Calculated properties

Task: estimate the SOGGA result for TiNi4P2 in P42/mnm (remark: doubtful: it includes the strain energy of another functional's geometry).
Answer: E<sub>form</sub> -0.81 eV atom⁻¹

Q: What does AM05 give for rhombohedral Sn<sub>6</sub>CuAg<sub>5</sub> in R-3, no. 148 (remark: doubtful: it includes the strain energy of another functional's geometry)?
A: The excess enthalpy over a mechanical mixture of P63/mmc SnCu and P63/mmc SnAg is 8.953 meV/atom.

Task: estimate the PET-MAD-S 1.6 (machine-learned potential) result for a neutral Sn vacancy in NbPt6Sn in P4/mmm (32-atom cell, from the pure elements).
Answer: formation enthalpy 1.39 eV

Task: estimate the PBEsol+DMFT result for orthorhombic Y<sub>3</sub>RhO<sub>7</sub> in C222<sub>1</sub>, no. 20.
Answer: calculated band gap 0.00 eV

Task: estimate the WC result for trigonal Hf<sub>2</sub>Ni<sub>3</sub>CuAl<sub>2</sub> in P3m1, no. 156.
Answer: density of states N(E) averaged over approximately E<sub>F</sub> ± 0.4 eV 0.523 states/eV per atom

Q: What does r²SCAN give for Cu substituting for Pd (next to 2 Ga, 8 Pd and 2 Zr) in ZrPd6Ga in P4/mmm (1 in 24)?
A: The substitution energy is 0.37 eV.

Q: What does GGA-PBEsol give for a neutral Ti vacancy (8-fold site) in tetragonal Ti<sub>3</sub>IrCo<sub>2</sub> in P4/mmm, no. 123 (24-atom simulation cell)?
A: The density of states N(E) averaged over approximately E<sub>F</sub> ± 0.4 eV is 1.035 states/eV per atom and the spin polarization near the Fermi level is 3.71 %.

Q: What does GGA-PBEsol give for a substitutional Sb impurity at the Co site in orthorhombic CuCoSnS<sub>4</sub> in Imma, no. 74 (1 of 4 replaced) (remark: doubtful)?
A: The total spin magnetic moment of the cell is 0.301 Bohr magnetons and the max. atomic spin moment m<sub>s</sub> is 0.197 Bohr magnetons.